Simulation summary

Calculations on PdSSe [No. 4] (gap: HSE06, wavelength: 2000, thickness: 500) with r²SCAN+rVV10 yield a theoretical E_P at the smallest direct gap of 0.18 eV. Calculations on CuLuPbS3 [No. 63] (gap: HSE06, wavelength: 589, thickness: 500) with r²SCAN+rVV10 yield a theoretical E_P at the smallest direct gap of 0.76 eV. With r²SCAN+rVV10, we obtain for S4Sc2Zn [No. 227] (gap: G0W0, wavelength: 480, thickness: 500) a theoretical E_P at the smallest direct gap of 0.38 eV. With r²SCAN+rVV10, we obtain for BrGaSe [No. 62] (gap: HSE06, wavelength: 589, thickness: 500) a theoretical E_P at the smallest direct gap of 2.28 eV. With r2SCAN, we obtain for H2InRb [No. 63] (gap: HSE06, wavelength: 589, thickness: 500) a theoretical E_P at the smallest direct gap of 8.00 eV. With r2SCAN, we obtain for Cs2GaH4In [No. 11] (gap: HSE06, wavelength: 589, thickness: 500) a theoretical E_P at the smallest direct gap of 1.93 eV. With r²SCAN+rVV10, we obtain for Pb(OH)2 [Pna21] (gap: HSE06, wavelength: 589, thickness: 500) a theoretical E_P at the smallest direct gap of 1.93 eV. With PBE, we obtain for Tm2O3 (thulia) [No. 12] (gap: HSE06, wavelength: 589, thickness: 500) (remark: 4f levels left out) a theoretical E_P at the smallest direct gap of 1.24 eV. Calculations on KLiO7S2 [No. 1] (gap: HSE06, wavelength: 589, thickness: 500) with r2SCAN yield a theoretical E_P at the smallest direct gap of 0.01 eV. With r²SCAN+rVV10, we obtain for O4S2Th3 [No. 139] (gap: G0W0, wavelength: 589, thickness: 500) a theoretical E_P at the smallest direct gap of 0.00 eV. Calculations on LaLiP2Se6 [No. 146] (gap: HSE06, wavelength: 589, thickness: 500) with r²SCAN+D4 yield a theoretical E_P at the smallest direct gap of 0.06 eV. With r²SCAN+U, we obtain for K6Mn7Sb3O18 [P-1] (gap: HSE06, wavelength: 589, thickness: 500) a theoretical E_P at the smallest direct gap of 0.00 eV. With r²SCAN+rVV10, we obtain for Cu3Hg2S2Cl3 [C2/m] (gap: HSE06, wavelength: 589, thickness: 500) a theoretical E_P at the smallest direct gap of 0.00 eV. Calculations on zinc blende magnesium selenide [No. 216] (gap: G0W0, wavelength: 589, thickness: 500) with r²SCAN+rVV10 yield a theoretical E_P at the smallest direct gap of 12.56 eV. Calculations on Y2Te3 (yttrium sesquitelluride) [No. 62] (gap: HSE06, wavelength: 589, thickness: 500) with r²SCAN+rVV10 yield a theoretical E_P at the smallest direct gap of 0.00 eV. Calculations on I2NiSe6 [No. 2] (gap: HSE06, wavelength: 589, thickness: 500) with r²SCAN+rVV10 yield a theoretical E_P at the smallest direct gap of 0.16 eV. Calculations on AlBr2LiSe [No. 9] (gap: HSE06, wavelength: 589, thickness: 500) with r2SCAN yield a theoretical E_P at the smallest direct gap of 0.86 eV. Calculations on elpasolite AlF6K2Li (gap: HSE06, wavelength: 150, thickness: 500) with r2SCAN yield a theoretical E_P at the smallest direct gap of 0.00 eV. With r²SCAN+rVV10, we obtain for Br3GaSi [No. 11] (gap: HSE06, wavelength: 589, thickness: 500) a theoretical E_P at the smallest direct gap of 0.00 eV.